{"formula": "HfO2", "sg": "Pca21", "case": "Sr on Hf's site next to a vacancy of O, charge +1, spin 1/2, on the O site with 3 Hf at a mean 2.10 Å, about C1 symmetry, nucleus: Hf with 7 O at 2.09 to 2.24 Å, 3.79 Å from the atom with the most spin", "xc": "r2SCAN on HSE06 geometries", "remark": "this charge is never the stable one; the electron may be partly the host's own", "spin-up minus spin-down electron count in the atom's Voronoi cell [electrons]": -0.001}